## Fr2ThF7 in C2/c
DFT-r2SCAN results
mean Bader atomic volume of francium: 38.6 Å³
mean Bader atomic volume of thorium: 16.2 Å³
mean Bader atomic volume of fluorine: 15.4 Å³

## La6SbTe3S2 in C2/m
r2SCAN+rVV10 results
S 3p projected DOS at the Fermi level (states/eV per S atom): 0.030